Computed values

Within CCSD(T)//ωB97X-D3(BJ), the gas-phase dissociative electron attachment e⁻ + TiCl(OEt) → Ti(OEt) + Cl⁻ (remark: not checked against measurements; a ground state's spin is unsure) is found to have a thermochemical threshold energy at 0 K of 1.93 eV.
Within r²SCAN+SOC, Ru<sub>3</sub>LaSi<sub>2</sub> [P6/mmm] (structure optimized with r2SCAN) is found to have a mean Fermi velocity of 4.15 ×10⁵ m/s.
Within r²SCAN+rVV10, polar o-ZrO<sub>2</sub> with 6.25% of the cations replaced by Ge ((001) film, +1% biaxial strain, one Zr<sub>30</sub>Ge<sub>2</sub>O<sub>64</sub> SQS, lowest-barrier unconstrained switching path found, 32 f.u.) is found to have a volume per cation site (at the transition state) of 34.40 Å³ and a theoretical band gap (at the transition state) of 4.53 eV.
Within HSE06 on r²SCAN geometries, an In atom (bonded to 5 O; 2.67 Å from the defect) at interstitial H (charge +1; as a hydroxyl; nearest metals Zn at 2.4 Å, Zn at 2.6 Å, In at 2.7 Å, In at 2.7 Å and In at 2.8 Å) in a-In–Ga–Zn–O with cation ratio In:Ga:Zn = 2:2:1 (remark: such values missed their lab check, which had only other elements; a learned potential made the glass) is found to have a quadrupole coupling C_Q of ¹¹⁵In of -203 MHz.
Within LDA, Lu-substituted wurtzite AlN (8.33% cation-site substitution) ((0001) growth plane, -3% biaxial strain, disorder represented by a single quasi-random Al<sub>44</sub>Lu<sub>4</sub>N<sub>48</sub> supercell) (remark: not checked against measurements) is found to have a lattice constant a of 3.045 Å and a lattice constant c of 5.083 Å.
Within r²SCAN+rVV10, a self-standing CeO<sub>2</sub>(110) film of 8 cationic layers derived from the bulk Fm-3m fluorite structure (2 H<sub>2</sub>O adsorbed on each surface per 42 Å² cell) (remark: not checked against measurements) is found to have a spacing between cation layers 1 and 2 (counted from the surface, mean of both faces) of 1.816 Å, a spacing between cation layers 2 and 3 (counted from the surface, mean of both faces) of 1.964 Å, a spacing between cation layers 3 and 4 (counted from the surface, mean of both faces) of 1.899 Å and a spacing between cation layers 4 and 5 (counted from the surface, mean of both faces) of 1.934 Å.
Within HSE06, iron at an interstitial site (Fe<sub>i</sub>) in beta-gallia (remark: a lower state may be missing; this method missed its lab check on levels) is found to have a zero phonon line (electron capture at charge +3) of 2.12 eV, a relaxation energy (electron capture at charge +3) of 1.19 eV, an emission peak if radiative (electron capture at charge +3) of 0.93 eV and an emission width at 300 K (electron capture at charge +3) of 0.72 eV.
Within PBEsol ΔSCF on r²SCAN+rVV10 geometries, a C atom (in C4H11NSi; bonded to H, N and C) of the adsorbed product of the step N-SiH2(NEt2)* + H → N-SiH2(NEtCHMe)* + H2 (earlier: SiH2(NEt2)2 binds at N-H and loses NEt2 as HNEt2) on NH<sub>2</sub>/NH-terminated β-Si<sub>3</sub>N<sub>4</sub>(0001) with 6.0 NH<sub>2</sub> nm⁻² and 6.0 NH nm⁻² (surface coverage 0.67 nm⁻²) (remark: its lab check passed, but had no case like this; the product may have lower forms; about the mean of a spin-split line) is found to have a core-level C 1s binding energy (from the vacuum level of the adsorbate-free surface, calibrated to one measured line) of 289.05 eV.
A Zn atom (in CH3Zn; bonded to C, and to 2 O of the surface) of reacted ZnMe2 (split into CH3Zn (on O) and CH3 (on Al)) on Al<sub>2</sub>O<sub>3</sub>(0001) (α phase, clean surface) (surface coverage 0.73 nm⁻²) was studied in r²SCAN on r²SCAN+rVV10 geometries (remark: other products may be lower), where its Bader charge of Zn (ground state) equals 1.05 e, its Bader charge of Zn (with the core hole, counting its charge) equals 1.64 e and its adsorbate's gain of Bader electrons with the core hole (which overstates the charge transfer) equals 0.20.
Within scalar-relativistic r²SCAN, a pair of neutral Ga and Rb atoms in vacuum (lowest state found, positive when the dipole vector (− to +) points toward Rb) is found to have a dipole moment (2 Å apart) of 7.22 D, a dipole moment (2.2 Å apart) of 7.37 D, a dipole moment (2.4 Å apart) of 7.67 D, a dipole moment (2.6 Å apart) of 8.11 D and a dipole moment (2.8 Å apart) of 8.67 D.
Within LC-ωPBE-D3(BJ)/SMD//B3LYP-D4, the aqueous oxidation of the Si-H bond of Si(SiH3)3-H (a cluster model of silicon) by H2O2 with HF (3 more explicit waters, c(etchant) = 1 mol/L, etchant preassembled, oxidation in one step) (remark: this method missed its lab check) is found to have a Gibbs energy of the reactant complex relative to the separated reactants (25 °C) of 21.6 kJ/mol, a Gibbs energy of the transition state relative to the separated reactants (Si-O forms, H-O forms, Si-H breaks, O-O breaks and 4 H transfers, 25 °C) of 182.0 kJ/mol and a Gibbs energy of the product complex relative to the separated reactants (25 °C) of -384.4 kJ/mol.
An O atom (bonded to 2 In, 1 Ga and 1 Zn; 3.71 Å from the defect) at an O vacancy (charge 0; the missing O was bonded to 3 In and 1 Ga; nearest metals Ga at 1.4 Å, In at 1.8 Å, In at 2.3 Å, In at 2.9 Å and Ga at 3.7 Å) in a-In–Ga–Zn–O with cation ratio In:Ga:Zn = 3:2:1 was studied in r2SCAN (remark: not checked against measurements; a learned potential made the glass; the structure isn't a minimum in HSE06; with the core hole its sign may differ), where its initial-state O 1s binding-energy shift (relative to its element's mean in the defect-free film) equals 0.26 eV and its initial-state O 1s binding-energy shift (relative to the same atom without the defect) equals -0.12 eV.
Within r²SCAN+rVV10, the etch step (*O)(*Si)(*SiH)SiF + HF(g) → (*O)(*SiH)SiF2 + *SiH (HF breaking the Si-Si back bond; O inserted in one of its back bonds) on Si(100)-(2×1), with one H on each dimer atom (1.18 nm² cell) is found to have a zero-point correction to the activation barrier (from the adsorbed state) of -0.11 eV, a zero-point correction to the transition-state energy (relative to the separated reactants) of -0.03 eV, a zero-point correction to the adsorption energy before reaction of 0.07 eV and a zero-point correction to the reaction energy (from the separated reactants to the product) of 0.04 eV.
the gas-phase dissociative electron attachment e⁻ + MgS → Mg + S⁻ was studied in ωB97M-V//ωB97X-D3(BJ) (remark: not checked against measurements), where its thermochemical threshold energy at 0 K equals -0.16 eV.
the Si vacancy on Ni/Si-terminated fluorite NiSi2(110) (ideal cut) was studied in r2SCAN (remark: this method missed its lab check on pure metals' adatoms; this ideal face wouldn't be stable in equilibrium), where its migration barrier (along [-110]) equals 1.13 eV and its migration barrier (across [-110]) equals 1.30 eV.
Diffusion of interstitial gallium in zinc-blende Si<sub>0.5</sub>Ge<sub>0.5</sub> [F-43m] (an ordered alloy, path: the lowest for long-range travel, charge +1) was studied in HSE06 (remark: not checked against measurements), where its lowest principal value of the saddle's elastic dipole less the ground state's orientation average (positive if it expands the crystal) equals -8.2 eV, its middle principal value of the saddle's elastic dipole less the ground state's orientation average (positive if it expands the crystal) equals 6.8 eV and its highest principal value of the saddle's elastic dipole less the ground state's orientation average (positive if it expands the crystal) equals 6.8 eV.